First-principles data

WLu2O6 [P42/mnm] by HSE → calculated energy band gap 4.20 eV
Ni3Mg2O5 [Immm] by Boltzmann equation in r²SCAN+U → κC/(κP + κC) at T = 300 K (r2SCAN+U phonon BTE) 1.69 %, average frequency-normalised phonon broadening at 300 K at the r2SCAN+U level 1.1 %
La11Mg9Co4 [Cmmm] by r²SCAN → shear elastic modulus 19 GPa, Young's modulus (Y) 49 GPa
Sc6TeO12 [R-3] by HSE → total magnetic moment per atom 0.00 μB per atom
CoAgBa2N2 [Pmmm] by r²SCAN → formation energy from the elements -0.38 eV per atom
GaCdAgTe3 [Cc], temperature: 600, bands: hse06, carriers: electrons, doping: 19 by strained cells' stresses (r²SCAN+rVV10) → longitudinal modulus used as AMSET input 67 GPa
Zn5Cu5Li2 [C2/m] by r²SCAN → bulk modulus B0 101 GPa
Sn2CuBa [Cmcm] by r²SCAN+rVV10 → total magnetic moment per atom 0.00 μB per atom
FeGe [C2/m], (311) surface by r²SCAN → surface energy σ 1.26 J/m^2
Ni2NbScGe2 [R3m] by phonons at Γ and the response to a field (r²SCAN) → AMSET input static dielectric constant ε0 24.9, polar phonon effective energy ħω_eff 36 meV
GaScZnO4 [R3m] by r²SCAN → hydrostatic charge constant (dh) 0.3 pC/N, algebraically smallest principal piezoelectric strain constant under a polar-axis field -1.24 pC/N, maximum shear piezoelectric coefficient 5.1 pC/N, largest squared coupling factor of the thickness-shear mode 1.6 %
Ta2Mg2O7 [C2/m] by r²SCAN → mean atomic volume 13.5 Å³ per atom